DFT results

compound; case; method; remark; result
nitrided SiO2 layer on the basal faces of 4H-SiC; "Si atom (bonded to 4 O at 1.57 to 1.79 Å; 2.8 Å from the defect's centre; 5.0 Å into the amorphous SiO2 from the interface at the C face (000-1) of 4H-SiC) at an O vacancy (charge +2; 2.3 Å into the amorphous SiO2 from the interface at the C face (000-1) of 4H-SiC) in a stack"; HSE06 ΔSCF; "atoms' shifts narrowly missed their lab check; one small model of the interface; the frozen core made Si's shifts 12% too large in test molecules; includes this model's interface dipole; not converged with the cell's size"; Si 2p XPS peak shift toward higher binding energy relative to the mean line inside defect-free 4H-SiC 4.60 eV
4H-SiC; C-site B paired with Si on the C site, 4H polytype, charge -1, on the C site with 4 Si at 1.89 Å, atom: Si with 4 Si at 2.14 to 2.15 Å, part of the defect; PBEsol ΔSCF on r2SCAN geometries; "such values missed their lab check; the frozen core may make Si's shifts 10 to 20% too large"; Si 2p XPS chemical shift vs. the mean of all silicon sites in the defect-free crystal -3.28 eV
SiO2 on Si(001) (model 3); "Si atom (bonded to 1 H at 1.47 Å and 3 Si at 2.32 to 2.33 Å; bonded to the added H; 2.1 Å into the Si from the interface) at a Si vacancy with added 3 H (charge -1; 3.3 Å into the Si from the interface) in a stack"; HSE06 ΔSCF; "atoms' shifts narrowly missed their lab check; one small model of the interface; the frozen core made Si's shifts 12% too large in test molecules"; ΔE_B(Si 2p) relative to the same atom in the defect-free system -0.42 eV